Compound	Symmetry	Functional	Result
BaNpS3	Pnma	r2SCAN+rVV10 shifted to the HSE06 gap	static refractive index n(0) 2.44; high-frequency dielectric constant 5.95; refractive index n (λ = 589 nm) 2.68; long-wavelength refractive-index anisotropy 0.025; optical anisotropy Δn (589 nm) 0.067; direct-transition absorption onset at α = 1 × 10⁴ cm⁻¹ 2.32 eV
Ag5S	Cmmm	r²SCAN	density of states at the Fermi energy 0.20 per eV per atom